Computed values

Crystal  Case  Method  Result
SiF3-NHSiH3 (silicon nitride cluster model) + HF in water at the first intermediate of Si-N cleavage  4 further explicit waters, etchant at 1 mol/L, associative path; at this point: adduct  B3LYP-D4/C-PCM  Si(central)–N(leaving) bond length 1.730 Å
TS1 for cleavage of the Si–N bond of SiF3–N(SiH3)2 (silicon nitride cluster model) by aqueous HF  4 further explicit waters, etchant at 1 mol/L, associative path; at this point: Si-F forms and H transfer  B3LYP-D4/C-PCM  Si(central)–N(leaving) bond length 1.684 Å; imag. freq. (abs. value) 108 cm^-1; length of the forming Si–F bond 2.532 Å; bond angle between the attacking and departing groups 80 °